crystal; symmetry; method; remark; net moment [μB/atom]
Ra3In2O5Cl2; I4/mmm, No. 139; r²SCAN+rVV10; -; 0.0
sodium beryllium phosphide (NaBeP); Pnma, No. 62; r2SCAN; -; 0.0
rocksalt yttrium monotelluride; -; r2SCAN; -; 0.0
CrSbS3; Pnma; PBE; -; 0.0
strontium bismuth osmium oxide (Sr2BiOsO6); C2/m, No. 12; r2SCAN; -; 0.0
ordered Ba0.5Sr0.5Te2; P4/nbm, No. 125; PBE; -; 0.0
PrSbTe; I4/mmm; PBE; 4f moments left out; 0.0
Li2Mn(OH)6; P-3, No. 147; r²SCAN+rVV10; -; 0.0
Cs3LaV2O8; P-3m1; r²SCAN+rVV10; -; 0.0
HfOsB; P-62m; r2SCAN; -; 0.0
barium orthothiophosphate (Ba3P2S8); C2/c, No. 15; r²SCAN+rVV10; -; 0.0
magnesium beryllium oxide (MgBe3O4); P-43m, No. 215; r2SCAN; -; 0.0
NbS2Cl2; C2/m, No. 12; PBE; -; 0.0
lithium manganese gallium antimonide (Li4MnGaSb3); Pmmn, No. 59; r²SCAN+rVV10; -; 0.0
Mn-Ni-Be-Al compound Mn3Ni8BeAl4; P4/mmm, No. 123; r2SCAN; -; 0.9
Au-In compound Au2In; Pnma, No. 62; r2SCAN; -; 0.0
rhodium boride (Rh5B2); C2/c, No. 15; r2SCAN; -; 0.0
Ti2Te3I; P-3m1, No. 164; r²SCAN+rVV10; -; 0.2
thallium bismuth fluoride (TlBiF4); I4_1/amd, No. 141; optB86b-vdW; -; 0.0
CsKCoO3; Ama2; r2SCAN; -; 0.0
ScH2(BH4); Pban, No. 50; PBE; -; 0.0
tungsten oxytribromide (WOBr3); P4_2/mnm, No. 136; r²SCAN+U+rVV10; -; 0.0
ScOCl; Pmmn; optB86b-vdW; -; 0.0
potassium magnesium phosphide (KMg4P3); R-3m, No. 166; HSEsol; -; 0.0